Sc2Se(1 0 0) slab (Pnma), 14.4-Å-thick slab
functional: HSE06
average DOS within approximately ±0.2 eV of the Fermi level: 0.700 states/eV per atom

GaSF, germanium dopant on a gallium site (Ge_{Ga}) in a sheet, 1 of 12 replaced
functional: BLYP
ionization energy: 6.0 eV